DFT results

1. inverse Heusler Fe2RhSi: r2SCAN V/N 12.0 A^3/atom